DFT results

monoclinic Ta₃NbAs₄Se₄ (C2) was studied in r²SCAN+SOC (remark: doubtful: the cell and its end members may not have kept one structure), where its energy of mixing from TaAsSe and NbAsSe in the Immm structure equals -0.910 meV/atom.